First-principles data

monoclinic hafnium(IV) oxide, F(O)–Ti(Hf), charge -1, spin 1, on the O site with 3 Hf at a mean 2.08 Å, about C1 symmetry, nucleus: Ti with 6 O at 2.13 to 2.34 Å and 1 F at 2.22 Å, part of the defect and with the most spin by DD-PBE0 on HSE06 geometries (remark: transition-metal guests' couplings missed their lab check; much of the isotropic part may be the PAW potential's error; the orbital term is left out, and may be large) -> ⁴⁷Ti isotropic hyperfine coupling constant 41.3 MHz
monoclinic zirconium(IV) oxide (P21/c, No. 14), substitutional vanadium impurity at the zirconium site, net spin 1 μB at charge +2 and 0 μB at charge +1 by HSE06 (remark: the same atoms are lower as another defect; the host itself traps this carrier about as well) -> (+2/+1) defect level above the top of the valence band 0.43 eV, (+2/+1) defect level below the bottom of the conduction band 4.86 eV
a C dangling bond (backed by three Si, a C adatom on the hollow site) near the interface of SiO2 on the polar faces of 4H-SiC (model 3), 0.5 Å into the amorphous SiO2 from interface 1, the Si face, (0001), of 4H-SiC against SiO2, total charge 0, reaction: C• + H2 → C-H + H by r2SCAN + transition-state theory with a kT/h prefactor (remark: one path at one site in one model; the products have a lower arrangement; the same calculation in HSE06 missed its lab check) -> log10 of the ZPE-corrected reverse rate constant in s⁻¹ at 125 °C 9.0, log10 of the ZPE-corrected reverse rate constant in s⁻¹ at 400 °C 10.8
indium zinc oxide (amorphous, 1 In per 2 Zn), Zn atom (bonded to 4 O at 1.93 to 2.00 Å), defect-free, quenched sample 6 by r²SCAN (remark: such values missed their lab check; a learned potential made the glass) -> zinc-67 quadrupolar coupling C_Q -4.8 MHz, electric field gradient asymmetry parameter 0.23
removal of CO from gaseous Ni(CO)(PF3) to leave Ni(PF3) by CCSD(T)//ωB97X-D3(BJ) (remark: not checked against measurements; some of this molecule's thresholds have a large triples correction) -> bond dissociation energy at 0 K 1.84 eV
H* release from Mo((CH3)3CN)2(N(CH3)2)2* to form Mo((CH3)3CN)2(CH3NCH2)(N(CH3)2)* on Mo(321) bearing a coadsorbed Al layer of 5.4 atoms per nm², 1.67 nm² cell by harmonic transition-state theory on r2SCAN+rVV10//rev-vdW-DF2 (remark: the same calculation in rev-vdW-DF2 missed its lab check on clean surfaces' barriers; may be too fast, as any rise to the separated fragments isn't counted) -> log10(k_f/s⁻¹) at 200 °C 9.6, log10(k_f/s⁻¹) at 300 °C 10.3, log10(k_f/s⁻¹) at 400 °C 10.8, log10 of the reactive sticking coefficient at 300 °C 0.0
Ir(CH2CHCHCH)_ads → Ir_ads + CH2CHCHCH_ads on iridium (100) by RPBE//rev-vdW-DF2 -> forward activation barrier from the adsorbed reactant 0.86 eV
F-43m AlP host with tellurium incorporated at 1.56% of the phosphorus lattice positions (3.8×10²⁰ cm⁻³), periodic array of neutral dopants, at the undoped r2SCAN lattice, no spin-orbit coupling by TASK on r2SCAN geometries (remark: not checked against measurements) -> energy shift on doping of the lowest component of the split conduction band minimum -0.158 eV, spectral weight (split conduction band edge, lowest level) 33 %, shift of the second-lowest split CBM level upon doping -0.004 eV, spectral weight of the second-lowest sublevel of the split CBM 66 %
bixbyite In2O3 (Ia-3), Sn on In's site next to interstitial O, in its lowest form at each charge by DD-r2SCAN (remark: not checked against measurements) -> V_rel (q = +1, E_F = VBM) 6.2 Å3, relaxation volume for q = +1, E_F at the CBM 11.9 Å3, (dE_f/dε_∥)_min over orientations, (001) biaxial strain, tension positive, q = +1, E_F = E_VBM -99 meV/%, upper bound over defect orientations of the formation energy change per unit tensile biaxial strain in the (001) plane, charge +1, Fermi level at VBM -39 meV/%, lowest slope of formation energy vs. tensile strain among defect orientations, uniaxial stress along [110], charge +1, Fermi level at the valence band maximum -86 meV/%, max. dE_f/dε over orientations (uniaxial stress ∥ [110], tensile ε > 0, q = +1, E_F = E_VBM) 17 meV/%
amorphous 1:3:2 indium-gallium-zinc oxide, O vacancy with one H 2.4 Å away (charge 0; as H on metal; the missing O was bonded to 2 In, 1 Ga and 1 Zn; the metals nearest to the vacant site are In at 2.0 Å, In at 2.1 Å, Ga at 2.2 Å, Zn at 2.5 Å and Zn at 3.6 Å) by LAK on r2SCAN geometries (remark: not checked against measurements; a learned potential made the glass; this form is never the stable one in HSE06) -> In, Ga and H hyperfine-induced ESR width (SD of the full spectrum about its centre) 481.5 mT, standard deviation of the complete electron paramagnetic resonance line shape from hyperfine coupling to all indium, gallium and hydrogen nuclei but the single largest contributor 66.4 mT, spin PR (fraction of the ~170-atom supercell) 0.037
bare hexagonal La2O3(0001), N atom (bonded to 2 C, and to La of the surface) of intact adsorbed pyridine, coverage 0.83 per nm² by HSE06 ΔSCF on r2SCAN+rVV10 geometries (remark: not checked against measurements; a little less sure, as it converged slowly) -> nitrogen 1s core-level binding energy shift relative to N with 2 C neighbours in gaseous pyridine -0.22 eV
ligand-exchange pathway from VOCl3 + SiH2Cl2 to VH(O)Cl2 + SiHCl3 in the gas phase by ωB97X-D3(BJ) -> activation entropy at 298 K and 1 bar relative to the separated reactants on the singlet surface -176.3 J/(mol K), vibrational zero-point component of Δ‡H on the singlet PES referenced to the separated reactants 4.5 kJ/mol
BN (F-43m), Mg on B's site, in its lowest form at each charge by r²SCAN (remark: not checked against measurements) -> V_rel (q = +1, E_F = VBM) 10.1 Å3, relaxation volume for q = +1, E_F at the CBM 10.6 Å3, (dE_f/dε_∥)_min over orientations, (001) biaxial strain, tension positive, q = +1, E_F = E_VBM -412 meV/%, upper bound over defect orientations of the formation energy change per unit tensile biaxial strain in the (001) plane, charge +1, Fermi level at VBM -375 meV/%, lowest slope of formation energy vs. tensile strain among defect orientations, uniaxial stress along [110], charge +1, Fermi level at the valence band maximum -230 meV/%, max. dE_f/dε over orientations (uniaxial stress ∥ [110], tensile ε > 0, q = +1, E_F = E_VBM) -188 meV/%
bare TiSi2 (001) substrate (C54 phase), C atom (in C6O5W; bonded to O and W; C-O 1.15 Å, C-W 2.00 Å; one of 2 alike) of reacted W(CO)6 (split into C6O5W (on Si and Ti) and O (on Si and Ti)), coverage 0.64 per nm² by RPBE ΔSCF on r2SCAN+rVV10 geometries (remark: its lab check passed, but had no case like this; the thin slab distorts; the surface is metastable, as it has a lower form; other products may be lower; a charge-transfer final state, so the main line may lie higher) -> C 1s binding energy (referenced to the Fermi level, calibrated to one measured line) 285.99 eV
amorphous In-Ga-Zn oxide (In:Ga:Zn = 4:1:1), O atom (of a hydroxyl; neighbours In at 2.21 Å (which has 5 O), In at 2.39 Å (5 O), In at 2.41 Å (5 O); H at 0.968 Å; 0.97 Å from the defect) at interstitial H (charge -1; as a hydroxyl; nearest metals In at 2.6 Å, In at 2.7 Å, In at 2.7 Å, In at 2.7 Å and In at 2.7 Å) by r²SCAN (remark: not checked against measurements; a learned potential made the glass; the structure isn't a minimum in HSE06; it may ionize in a larger cell; metals trap two of the electrons, and in HSE06 such forms are almost never as stable as charge +1; without the cell's charged background, about 0.2 eV higher per unit of positive charge; with the core hole its sign may differ) -> ΔE_B(O 1s, initial state) with respect to the pristine-film O average 0.87 eV, initial-state O 1s core-level binding energy shift relative to the same atom in the defect-free structure 0.69 eV
bare TiN(100) surface, surface Ti atom (bonded to H and 5 N, and to Si of the adsorbate; 0.1 Å below the adsorbate-free surface's top heavy atom) beside intact adsorbed SiH3, coverage 0.86 per nm² by r2SCAN ΔSCF on r2SCAN+rVV10 geometries (remark: its lab check passed, but had no case like this) -> Ti 2p3/2 CLS relative to the substrate component 0.14 eV, initial-state term of ΔE_B(Ti 2p3/2) relative to the substrate line 0.24 eV, final-state term of ΔE_B(Ti 2p3/2) relative to the substrate peak -0.10 eV
gaseous Bi(OMe)3, name: trimethoxobismuth by G0W0@ωB97X-D3(BJ)//ωB97X-D3(BJ) -> binding energy of occupied level 1 counted down from the HOMO, degenerate levels counted once 10.0 eV
reaction Al(CH3)3* → Al(CH3)2* + CH3* on Al/Ni-terminated NiAl(110) precovered with 2.4 dmap per nm², 1.64 nm² cell, dmap: 1-dimethylamino-2-propoxide by harmonic transition-state theory on optB88-vdW//rev-vdW-DF2 (remark: the same calculation in rev-vdW-DF2 missed its lab check on clean surfaces' barriers; the layer has a lower arrangement that the search missed; the saddle has no imaginary mode on a rigid slab; any barrier to entering the layer is left out) -> log10(reaction probability per collision from the gas) at 300 °C, site blocking by the layer ignored -4.9
CuAu-I Ga0.5Al0.5As, Br substituting for As, atomically ordered alloy by r²SCAN -> no. of unpaired electrons for defect charge +2 0.0, no. of unpaired electrons for defect charge +1 1, no. of unpaired electrons for defect charge 0 0.0, m_loc(Br), q = +1, PAW-sphere projection 0.00 μB
gallium zinc oxide (amorphous, 5 Ga per 1 Zn), Ga atom (bonded to 4 O; 2.32 Å from the defect) at interstitial H (charge +1; as a hydroxyl; nearest metals Ga at 2.3 Å, Ga at 2.4 Å, Ga at 2.7 Å, Ga at 2.9 Å and Ga at 3.0 Å) by r²SCAN (remark: not checked against measurements; a learned potential made the glass; without the cell's charged background, about 0.2 eV higher per unit of positive charge; with the core hole its sign may differ) -> ΔE_B(Ga 1s, initial state) with respect to the pristine-film Ga average 0.17 eV, initial-state Ga 1s core-level binding energy shift relative to the same atom in the defect-free structure 0.38 eV
rock-salt Al0.75Sc0.25N co-doped with 4.17 at.% Zn and 4.17 at.% Hf (cation basis), stress-free, one quasi-random Al32Sc12Hf2Zn2N48 cell by HSE06 on r2SCAN+rVV10 geometries (remark: the same calculation in r2SCAN+rVV10 missed its lab check) -> relative energy (wurtzite phase = 0) 153.9 meV per formula unit
zinc-blende AlAs (F-43m), Ti on Al's site, net spin 0 μB at charge +1 and 1 μB at charge 0 by DD-r2SCAN -> (+1/0) defect level above the top of the valence band 0.82 eV, (+1/0) defect level below the bottom of the conduction band 1.53 eV
interstitial H in amorphous In-Sn-Zn-O with an In:Sn:Zn atomic ratio of 3:1:2, mean over sites by r²SCAN (remark: a learned potential made the glass; not checked against measurements; the RPA puts such levels lower in energy; some of its traps are shallow in r2SCAN, and may ionise in a larger cell) -> (+1/-1) defect level below the bottom of the conduction band -1.11 eV, E_CBM − ε(+1/-1), with any energy-lowering hop made in each charge state -1.11 eV
amorphous In-Ga-Zn oxide (In:Ga:Zn = 1:4:1), Ga atom (bonded to 4 O; 3.91 Å from the defect) at interstitial H (charge +1; as a hydroxyl; nearest metals Ga at 2.5 Å, Ga at 2.6 Å, Ga at 2.6 Å, Ga at 3.1 Å and Ga at 3.2 Å) by HSE06 on r2SCAN geometries (remark: such values missed their lab check; a learned potential made the glass; the sign means little, as η is near 1) -> ⁷¹Ga quadrupolar coupling constant C_Q 17.3 MHz
gaseous Co(CO)2(NO)(NCMe), name: (acetonitrile)dicarbonyl(nitrosyl)cobalt by ωB97M-V//ωB97X-D3(BJ) (remark: spin-contaminated) -> Co 3d character of the orbital vacated on vertical ionization 48 %, N 2p character of the orbital vacated on vertical ionization 24 %, O 2p character of the orbital vacated on vertical ionization 18 %, root-mean-square radius of the orbital emptied on vertical ionisation 1.6 angstrom
Ge(110) surface with H termination, reaction Ga(CH3)3(g) + H* → Ga(CH3)2* + CH4(g) (exchange with a surface group; the two bonds swap partners) at a surface Ge atom, 1.36 nm² cell by ωB97M-V//r2SCAN+rVV10 with a CCSD(T) cluster correction (remark: not checked against measurements) -> reactant adsorption energy (negative if bound) -0.46 eV, overall reaction energy, from separated reactants to separated products -1.08 eV, reaction energy to the adsorbed product state, referenced to the separated reactants, before desorption -1.25 eV, desorption energy of the gaseous product 0.18 eV
alpha-aluminum(III) oxide (R-3c, No. 167), Ca(Al)–Zr(Al), charge +1, spin 1/2, about C1 symmetry, nucleus: O with 3 Al at 1.86 to 1.93 Å, 1 O at 2.12 Å and 1 Ca at 2.13 Å, 2.12 Å from the atom with the most spin by HSE06 -> principal component of A(¹⁷O) with the smallest absolute value 0.91 MHz, ¹⁷O HFC principal value A_ii (second largest in magnitude) 1.40 MHz, largest-magnitude principal value of the ¹⁷O hyperfine tensor -214 MHz, core-polarization contribution to the ¹⁷O isotropic hyperfine coupling constant 59.8 MHz
elemental ruthenium (P63/mmc, No. 194), S(i) defect, most stable site, S next to 6 Ru, S taken from H2S with release of H2 by PBEsol on rescaled r2SCAN geometries (remark: not checked against measurements; the small cell strains the interstitial, raising its energy) -> solution energy without ZPE correction 4.10 eV, E_sol incl. r2SCAN ZPE 4.05 eV
gallium zinc oxide (amorphous, 1 Ga per 1 Zn), O atom (of a hydroxyl; neighbours Ga at 1.89 Å (which has 4 O), Ga at 2.15 Å (5 O); H at 0.999 Å; 1.0 Å from the defect) at interstitial H (charge +1; as a hydroxyl; nearest metals Ga at 2.4 Å, Zn at 2.6 Å, Zn at 2.6 Å, Ga at 2.6 Å and Zn at 2.7 Å) by r2SCAN with half a core hole (remark: such values missed their lab check; a learned potential made the glass) -> shift in the O K-edge absorption threshold with respect to the same atom without the defect 1.55 eV, defect-induced shift of the same atom's O K-edge absorption centroid 1.40 eV
gaseous SiH2(NHtBu)2, name: bis(tert-butylamino)silane (BTBAS) by binary-encounter-Bethe (BEB) theory on G0W0 levels//ωB97X-D3(BJ) (remark: this method missed its lab check) -> total electron ionization (EI) cross-section maximum 32.7 Å²
diffusion of the pair of substitutional Sn and a vacancy on Si sites along the (114)[1-10] symmetric tilt grain boundary in C11b MoSi2 by r²SCAN (remark: not checked against measurements; may be too low, as the bulk's cell is small) -> migration barrier in the easiest direction minus the bulk's, plus the segregation energy -1.58 eV
α-quartz SiO2(10-10) surface with 7.6 vicinal Si-OH groups per nm², etch step (*O)3SiF + HF(g) + HF(g) → (*O)2SiF2 + *OH + HF(g) (HF breaking the Si-O back bond, with a second HF as the proton's relay), 1.31 nm² cell by r2SCAN+rVV10 (remark: the reference surface relaxed to a lower form) -> pre-reaction highest occupied energy level of the slab with respect to vacuum -8.17 eV, E_LUMO − E_vac of the slab before reaction -1.95 eV, change in outward dipole moment per cell from the initial surface to the transition state -0.07 e Å